Crystal  Symmetry  Case  Theory  Remark  Result
orthorhombic LaScO2S  #63  -  SevenNet-0 (machine-learned potential)  -  volume 17.5 Å³ per atom
Nb4AgSnC2  P-6m2  neutral Ag vacancy, 32-atom cell  DFT (r2SCAN)  -  average displacement of first-nearest-neighbor atoms away from the defect site -0.012 Å; greatest distance moved by any host atom 0.053 Å
AlB2-type ScZn2  -  -  DFT (PBEsol)  -  bulk modulus B 87 GPa
monoclinic VSnPt2Se8  #10  -  rVV10  -  density of electronic states g(E) within roughly 0.4 eV on either side of the Fermi level 0.450 states/eV per atom; near-EF spin polarization 39.02 %; maximum local spin moment 1.190 Bohr magnetons
ZrMo2ReS8  Pmm2  -  vdW-DF-cx  -  density of electronic states g(E) within roughly 0.4 eV on either side of the Fermi level 0.429 states/eV per atom
orthorhombic Bi2SiO5  #36  Sb-for-Si substitution (SbSi), substitution level 1/4  evGW0@r2SCAN  doubtful  calculated width of the largest electronic gap close to EF 1.774 eV
Cd2OS  Pnma  -  DFT (r2SCAN)  -  a 5.917 Å; lattice constant b 3.707 Å; length of lattice vector c 13.81 Å
orthorhombic SrCaInN(001)  #63  slab thickness = 7.4 Å  BEEF-vdW  -  density of electronic states g(E) within roughly 0.2 eV on either side of the Fermi level 0.483 states/eV per atom
Sn3S4Se2  P3m1  -  HSE06+D3(BJ)  -  calculated width of the largest electronic gap close to EF 1.683 eV; calculated energy separation between the highest filled and lowest empty states 1.683 eV
rhombohedral KCa2O6I  #146  neutral Ca-site vacancy (VCa) (site 1 of 2), 40-atom host supercell  DFT (r2SCAN)  -  average displacement of first-nearest-neighbor atoms away from the defect site 0.145 Å; greatest distance moved by any host atom 0.457 Å
Sr2GeS4  P21/m  Ca substituting for Sr (site 2 of 2), 1 in 8  DFT (r2SCAN)  -  substitutional energy 0.53 eV
triclinic Pd3InAs  #1  -  DFT (PBEsol)  -  density of electronic states g(E) within roughly 0.4 eV on either side of the Fermi level 0.392 states/eV per atom
rhombohedral BaMg2Ag2Ga2  #166  -  PET-OMat-S (machine-learned potential)  -  bulk modulus B 43 GPa
tetragonal YZrCo2  #123  -  DFT (PBEsol)  without LO-TO splitting  highest Γ-point phonon frequency 214 1/cm
VPt2Se4Te2  C2/m  neutral V-on-Te antisite, 27-atom cell  PBEsol+DMFT  -  largest screened d-shell local moment in the paramagnetic phase 2.528 Bohr magnetons; maximum instantaneous local moment of a d shell 2.820 Bohr magnetons
orthorhombic Pd2Ni(001)  #71  slab thickness = 12.2 Å  DFT (PBEsol)  -  density of electronic states g(E) within roughly 0.2 eV on either side of the Fermi level 1.688 states/eV per atom; near-EF spin polarization -73.99 %; maximum local spin moment 0.943 Bohr magnetons
monoclinic Mo3S2SeTe3  #8  In-for-Mo substitution (InMo) (next to 1 S, 2 Se and 3 Te), substitution level 1/15  r2SCAN+rVV10  -  a 13.62 Å; lattice constant b 3.417 Å; length of lattice vector c 10.84 Å; avg. dopant–NN distance (6 neighbors) 2.780 Å; ΔV/V (per-atom volumes) 2.203 %
hexagonal Co2Pd(10-10)  #189  slab thickness = 15.5 Å  DFT (PBEsol)  -  average nearest-neighbor distance 2.460 Å; z_max − z_min of the slab's atomic positions 14.49 Å; smallest interatomic separation 2.293 Å
fergusonite TbTaO4(010)  -  slab thickness = 10.9 Å  DFT (r2SCAN)  doubtful: the cell isn't fully relaxed  valence band maximum below the vacuum level 5.27 eV
RhCoNiAl3  P3m1  In substituting for Al (next to 6 Al, 3 Co, 2 Ni and 3 Rh), 16.7% In  DFT-LDA  -  density of electronic states g(E) within roughly 0.4 eV on either side of the Fermi level 0.579 states/eV per atom; near-EF spin polarization -1.05 %; maximum local spin moment 0.328 Bohr magnetons
hexagonal Ni7Cu2(10-10)  #189  slab thickness = 11.7 Å  hybrid DFT (HSE06)  -  net spin moment 0.66 μB/atom
monoclinic ordered Cd0.5Hg0.375Zn0.125S  #6  neutral Hg-site vacancy (VHg) (site 1 of 3), supercell size: 32 atoms, reference: pure elements  DFT (r2SCAN)  -  defect formation enthalpy ΔHf 2.93 eV
plattnerite (PbO2)  -  (001) face, slab thickness = 3.4 Å  DFT (r2SCAN)  -  valence band maximum below the vacuum level 8.22 eV
rhombohedral RbTlI2(11-20)  #160  slab thickness = 7.4 Å  hybrid DFT (HSE06)  -  calculated minimum direct band gap 3.485 eV
tetragonal Fe2PtPd(110)  #123  slab thickness = 9.5 Å  HISS  doubtful: the run may have ended in a false, metastable or unconverged electronic or spin state  density of electronic states g(E) within roughly 0.2 eV on either side of the Fermi level 0.256 states/eV per atom; near-EF spin polarization -21.29 %; maximum local spin moment 3.583 Bohr magnetons
orthorhombic TaRhCu2Ni2  #44  -  optB88-vdW  -  volume 12.6 Å³ per atom
triclinic Ta3Ti2VC6  #2  neutral N in an interstitial position (N_i), 24-atom host supercell  DFT-LDA  -  density of electronic states g(E) within roughly 0.4 eV on either side of the Fermi level 0.344 states/eV per atom
Sc3CoPd2  P4/mmm  Ni substituting for Co, 1 in 4  DFT (PBEsol)  -  a 3.173 Å; length of lattice vector c 9.849 Å; avg. dopant–NN distance (8 neighbors) 2.710 Å; ΔV/V (per-atom volumes) 0.341 %
Ba2AgAuSb2  P-6m2  Si substituting for Sb (next to 3 Ag), 1 in 8  DFT (r2SCAN)  -  density of electronic states g(E) within roughly 0.4 eV on either side of the Fermi level 0.222 states/eV per atom
monoclinic Ti4CoAl3  #8  Ir-for-Co substitution (IrCo), substitution level 1/5  DFT (r2SCAN)  -  substitutional energy -1.53 eV
Ag2MnSnBr6  R-3  -  PET-OMat-S (machine-learned potential)  -  volume 29.4 Å³ per atom
β-BeO  -  Fe-for-Be substitution (FeBe), substitution level 1/16  DFT (r2SCAN)  -  reflectivity at 589 nm 6.937 %; 589 nm refractive index 1.715; imaginary part of the refractive index at 589 nm 0.000; 193 nm refractive index 1.897; imaginary part of the refractive index at 193 nm 0.146